B2 NiSi (Pm-3m) by r²SCAN -> R at λ = 450 nm 47 %, R at λ = 550 nm 67 %, R at λ = 633 nm 71 %, R at λ = 650 nm 72 %
Na3Si17 (Fd-3m) by r²SCAN -> R at λ = 450 nm 39 %, R at λ = 550 nm 31 %, R at λ = 633 nm 24 %, R at λ = 650 nm 22 %
Rh4Sc5Y (P4/mmm, No. 123) by r²SCAN -> R at λ = 450 nm 37 %, R at λ = 550 nm 46 %, R at λ = 633 nm 53 %, R at λ = 650 nm 54 %
Zn4Pt2Rh (I4/mmm, No. 139) by r²SCAN -> R at λ = 450 nm 56 %, R at λ = 550 nm 57 %, R at λ = 633 nm 60 %, R at λ = 650 nm 60 %
AuRuLa2N (P4/mmm, No. 123) by r²SCAN -> R at λ = 450 nm 48 %, R at λ = 550 nm 59 %, R at λ = 633 nm 60 %, R at λ = 650 nm 60 %
GaZn3Sr2 (Cm, No. 8) by r²SCAN -> R at λ = 450 nm 54 %, R at λ = 550 nm 63 %, R at λ = 633 nm 63 %, R at λ = 650 nm 62 %
Nb4C3As (P6_3/mmc, No. 194) by r²SCAN -> R at λ = 450 nm 56 %, R at λ = 550 nm 61 %, R at λ = 633 nm 65 %, R at λ = 650 nm 65 %
Sc8C4O (R-3m, No. 166) by r²SCAN -> R at λ = 450 nm 32 %, R at λ = 550 nm 35 %, R at λ = 633 nm 44 %, R at λ = 650 nm 45 %